Compound, Space group, Method, Remark, Result
Mo4Cu3Pt, "Cmm2, #35", r2SCAN, -, ρ_calc 11.38 g/cc; average nearest-neighbor distance 2.614 Å; lattice constant a 5.283 Å; b-axis length 8.790 Å; lattice constant c 4.834 Å; average distance from the Cu site to its 12 nearest neighbors 2.704 Å
W2TiC2Si, "Cm, #8", PBEsol, -, ρ_calc 10.82 g/cc; average nearest-neighbor distance 2.183 Å; lattice constant a 7.537 Å; b-axis length 2.864 Å; lattice constant c 6.653 Å; β (conventional cell) 90.21 degrees
CaYSb, "P4/nmm, #129", r2SCAN, -, ρ_calc 4.613 g/cc; average nearest-neighbor distance 3.250 Å; lattice constant a 4.606 Å; lattice constant c 8.507 Å; average distance from the Y site to its 8 nearest neighbors 3.256 Å
HgCd2S2Se, I-4m2, r2SCAN, -, ρ_calc 5.869 g/cc; average nearest-neighbor distance 2.574 Å; lattice constant a 4.242 Å; lattice constant c 17.88 Å; average distance from the Hg site to its 4 nearest neighbors 2.577 Å
MgAg2SiS4, "P-42m, #111", r2SCAN, -, ρ_calc 3.806 g/cc; average nearest-neighbor distance 2.283 Å; lattice constant a 5.432 Å; lattice constant c 5.860 Å; average distance from the Si site to its 4 nearest neighbors 2.140 Å
ZrRuIr6, P4/mmm, r2SCAN, -, ρ_calc 18.84 g/cc; average nearest-neighbor distance 2.692 Å; lattice constant a 5.527 Å; lattice constant c 3.882 Å; average distance from the Zr site to its 12 nearest neighbors 2.798 Å
HgPbSn2S3Se, "Pm, #6", PBEsol, -, ρ_calc 6.941 g/cc; average nearest-neighbor distance 2.722 Å; lattice constant a 7.021 Å; b-axis length 4.133 Å; lattice constant c 7.037 Å; β (conventional cell) 106.1 degrees
BaCa3SbTe2Cl, "Immm, #71", HSE06, -, ρ_calc 4.010 g/cc; average nearest-neighbor distance 3.125 Å; lattice constant a 6.304 Å; b-axis length 6.598 Å; lattice constant c 13.34 Å; average distance from Ba to its 6 nearest neighbors 3.308 Å
As4Te3, "R-3m, #166", PBEsol, -, ρ_calc 6.514 g/cc; average nearest-neighbor distance 2.776 Å; lattice constant a 3.989 Å; lattice constant c 37.88 Å; avg. 1NN shell distance (As site) 2.794 Å
CoCuSn2, "I-4m2, #119", PBEsol, -, ρ_calc 9.087 g/cc; average nearest-neighbor distance 2.739 Å; lattice constant a 3.873 Å; lattice constant c 8.768 Å; average distance from the Sn site to its 12 nearest neighbors 2.863 Å
BaMn2PbGe, "Cmcm, #63", PBEsol, not the ground state, ρ_calc 7.440 g/cc; average nearest-neighbor distance 2.730 Å; lattice constant a 6.505 Å; b-axis length 11.55 Å; lattice constant c 6.261 Å; average distance from Ge to its 4 nearest neighbors 2.466 Å
ordered Na1.5Rb0.5AgBi, "Pm, #6", r2SCAN, -, ρ_calc 5.307 g/cc; average nearest-neighbor distance 3.081 Å; lattice constant a 6.053 Å; b-axis length 5.885 Å; lattice constant c 7.060 Å; β (conventional cell) 101.3 degrees
MgCaTe2, "P4/mmm, #123", r2SCAN, -, ρ_calc 4.468 g/cc; average nearest-neighbor distance 3.095 Å; lattice constant a 4.377 Å; lattice constant c 6.200 Å; average distance from the Mg site to its 6 nearest neighbors 3.097 Å
KVI3, P63/mmc, HSE06, not the ground state, ρ_calc 3.984 g/cc; average nearest-neighbor distance 3.093 Å; lattice constant a 8.065 Å; lattice constant c 6.967 Å; average distance from the K site to its 12 nearest neighbors 4.129 Å
LaGa4, "I4/mmm, #139", r2SCAN, -, ρ_calc 6.788 g/cc; average nearest-neighbor distance 2.700 Å; lattice constant a 4.505 Å; lattice constant c 10.07 Å; average distance from the La site to its 16 nearest neighbors 3.397 Å
FeGaSn, F-43m, r2SCAN, not the ground state; doubtful, ρ_calc 7.877 g/cc; average nearest-neighbor distance 2.557 Å; lattice constant a 5.906 Å; average distance from the Sn site to its 4 nearest neighbors 2.557 Å